DFT results

Formula; Space group; Case; Method; Remark; N↑ − N↓ in the atom's Voronoi cell [electrons]
4H-SiC; P63mc; S on C's site next to Ti on Si's site, 4H polytype, charge 0, spin 1, on the quasi-cubic site of C and the quasi-cubic site of Si, about C3v symmetry, nucleus: Si with 4 C at 1.83 to 1.94 Å, 2.71 Å from the atom with the most spin, mean of 3 alike; DD-PBE0 on HSE06 geometries; -; 0.033
germanium (Ge); -; bismuth–sulfur complex (Bi_{Ge}–S_{Ge}), at the measured lattice, charge 0, spin 1/2, about Cs symmetry, nucleus: Bi with 3 Ge at 2.69 to 2.72 Å, part of the defect, 3.58 Å from the atom with the most spin; r2SCAN on HSE06 geometries; "this charge is never the stable one; sensitive to the k-mesh"; 0.016
HfZrO4; Pc; C on O's site next to F on O's site, polar orthorhombic phase, Hf and Zr in alternate (001) planes, charge 0, spin 1/2, on the O site with 1 Hf and 2 Zr at a mean 2.11 Å and the O site with 2 Hf and 2 Zr at a mean 2.19 Å, about C1 symmetry, nucleus: Hf with 6 O at 2.07 to 2.31 Å and 1 C at 2.26 Å, 2.26 Å from the atom with the most spin; DD-PBE0 on HSE06 geometries; this charge is never the stable one; 0.047
m-hafnium(IV) oxide; -; silicon–tin complex (Si_{Hf}–Sn_{Hf}), charge +1, spin 1/2, about C1 symmetry, nucleus: Hf with 7 O at 2.02 to 2.31 Å, 2.14 Å from the atom with the most spin; r2SCAN on HSE06 geometries; -; -0.005